| crystal | symmetry | theory | Ce spin moment [μ_B] |
|---|---|---|---|
| C15 Laves phase CeIr2 | - | PBE | 0.00 |
| Ce1 Sn3 | Pm-3m, no. 221 | AM05 | 0.00 |